Simulation summary

Q: What does GGA-PBEsol give for LaLuO3 (space group P3m1) (remark: doubtful)?
A: The shortest bond length from Lu to its first coordination sphere is 2.117 Å.

Q: What does GGA-PBE give for LuO7ScSi2 (space group C2)?
A: The shortest bond length from Lu to its first coordination sphere is 2.179 Å and the longest Lu–neighbour distance in the first coordination sphere is 2.319 Å.

Task: estimate the GGA-PBEsol result for LuCrO3 (space group Pnma) (at 3 GPa) (remark: not the ground state; doubtful).
Answer: shortest bond length from Lu to its first coordination sphere 2.157 Å

Task: estimate the GGA-PBE result for La3LuO6 (space group Pm).
Answer: shortest bond length from Lu to its first coordination sphere 2.153 Å and longest Lu–neighbour distance in the first coordination sphere 2.431 Å